First-principles data

orthorhombic CuGdBaSe2S [#63] / HSE06 / calculated minimum direct band gap 2.22 eV
Cu2CdO4 [I41/amd] / r²SCAN / calculated minimum direct band gap 1.15 eV
monoclinic RhSnTe (rhodium tin telluride) [#14] / HSE06 / calculated minimum direct band gap 0.66 eV / bandgap calculated with spin–orbit coupling (SOC) 0.49 eV / calculated SOC-corrected minimum direct gap 0.65 eV
orthorhombic Na2AlVF7 (sodium aluminum vanadium fluoride) [#74] / HSE06 / calculated minimum direct band gap 3.48 eV